Compound & Space group & System & Method & Remark & Isotropic part of the ¹¹⁵In hyperfine interaction [MHz] & Anisotropic ¹¹⁵In hyperfine interaction constant b (A∥ = a + 2b) [MHz] \\
\hline
bixbyite In2O3 & Ia-3 & N on O's site next to Sn on In's site, charge +1, spin 1/2, on the In site with 6 O at a mean 2.18 Å, about C1 symmetry, nucleus: In with 5 O at 2.16 to 2.23 Å and 1 N at 2.17 Å, 2.17 Å from the atom with the most spin & r²SCAN on HSE06 geometries & the isotropic part lacks core polarization & -170 & -1.28 \\